1. tr3-CaSi2, -1.2% biaxial strain in the (0001) plane: r²SCAN DOS near EF (about ±0.4 eV) 0.166 states/eV per atom
2. rhombohedral GaAl in R-3m: PBE+D3 (remark: doubtful) DOS near EF (about ±0.4 eV) 0.371 states/eV per atom
3. CsCl-type RuAl, neutral Ru_Al center, simulation box of 32 atoms: PBE DOS near EF (about ±0.4 eV) 0.840 states/eV per atom
4. monoclinic In3Al2GaAs3Sb3 in Cm, Ge_In center (site 2 of 2), 16.7% Ge doping: r²SCAN (remark: doubtful) DOS near EF (about ±0.4 eV) 0.142 states/eV per atom
5. alpha-SnO in P4/nmm: rVV10 DOS near EF (about ±0.4 eV) 0.030 states/eV per atom
6. CSi3 in P-4m2, Co substituting for Si (next to 2 C), 1 in 24: GFN1-xTB (tight binding) DOS near EF (about ±0.4 eV) 0.260 states/eV per atom
7. Pt6TiSi2 in P3, Zn substituting for Si (site 1 of 2), 1 in 6: PBEsol DOS near EF (about ±0.4 eV) 0.254 states/eV per atom
8. hexagonal MoAl5 in P6_322: optB88-vdW DOS near EF (about ±0.4 eV) 0.199 states/eV per atom
9. orthorhombic Hf3Zr2Sn in Pmm2, Na_Zr center (site 3 of 3), 1-in-8 replacement: r²SCAN+SOC DOS near EF (about ±0.4 eV) 0.848 states/eV per atom
10. C15b MgGdNi4: PBEsol DOS near EF (about ±0.4 eV) 0.852 states/eV per atom, DOS spin polarization near EF 5.66 %, maximum local spin moment 6.808 μB
11. Na2AuSn in F-43m, neutral O interstitial, 32-atom cell: r²SCAN DOS near EF (about ±0.4 eV) 0.325 states/eV per atom
12. cubic perovskite CaNiH3, Pb_Ca center, 1-in-8 replacement: PBEsol DOS near EF (about ±0.4 eV) 0.177 states/eV per atom